r2SCAN on HSE06 geometries predicts that the P-Fe pair (P_N–Fe_Ga) in wurtzite gallium(III) nitride [P6₃mc, No. 186] (charge 0, spin 5/2, about C3v symmetry, nucleus: Ga with 4 N at 1.94 to 1.96 Å, 3.22 Å from the atom with the most spin, mean of 6 alike) has an e²qQ/h for ⁶⁹Ga of 4.58 MHz and a spin density integrated over the atom's Voronoi cell of 0.010 electrons.

r2SCAN on HSE06 geometries predicts that Ge on Ga's site next to Ti on Ga's site in beta-Ga2O3 [C2/m] (charge +1, spin 1/2, on the Ga site with 4 O at a mean 1.84 Å and the Ga site with 6 O at a mean 2.00 Å, about C1 symmetry, nucleus: Ga with 4 O at 1.83 to 1.87 Å, 3.43 Å from the atom with the most spin) has an e²qQ/h for ⁶⁹Ga of 14.8 MHz and a spin density integrated over the atom's Voronoi cell of 0.001 electrons.